First-principles data

NiPd4 (R-3m) by r²SCAN -> volume dependence of the magnetic moment, ∂ln m/∂ln V 0.33, B 182 GPa
Co₇Ga₃ (C2/m) by r²SCAN -> volume dependence of the magnetic moment, ∂ln m/∂ln V 0.75, B 183 GPa